DD-PBE0 on HSE06 geometries gives Li_i–Mg_Hf in m-HfO2 (charge 0, spin 1/2, about C1 symmetry, nucleus: Hf with 7 O at 2.03 to 2.23 Å, 2.18 Å from the atom with the most spin) (remark: this charge is never the stable one; the isotropic part lacks core polarization) a ¹⁷⁷Hf isotropic hyperfine parameter a_iso of -16.8 MHz and an axial part (A∥ − A_iso)/2 of the ¹⁷⁷Hf hyperfine tensor of -0.72 MHz.